[DFT-LDA] SiTe3S (space group No. 8): volume = 26.6 Å³ per atom
[GGA-PBE] Zr6AlSb (space group No. 12), +1% equibiaxial strain in (001): DOS within ~0.2 eV of EF = 1.071 states/eV per atom
[GGA-PBEsol] Pt3NiV2Si2 (space group No. 6): magnetic moment per atom = 0.06 Bohr magnetons per atom
[GFN1-xTB (tight binding)] B6N5P (space group R32), at 2 GPa: hole effective mass (harmonic mean over directions) = 0.690 m_e
[GGA-PBE] B2 HfCo (remark: not the ground state): bulk elastic modulus = 163 GPa
[AM05] monoclinic GaAlO3 (space group No. 12), -1% equibiaxial strain in (001): hole effective mass (harmonic mean over directions) = 3.402 m_e
[MACE-MPA-0 (machine-learned potential)] Sr2HfTiO6 (space group No. 87), -1.5% equibiaxial strain in (001): E(ε) − E(0) = 5.482 meV per atom, avg. in-plane stress (+ = tension) = -4.548 GPa
[DFT-LDA] In2GaAlN4 (space group P3m1), +1.6% biaxial strain in the (0001) plane, other dimensions held: calculated smallest valence-to-conduction band gap at the same k-point = 0.576 eV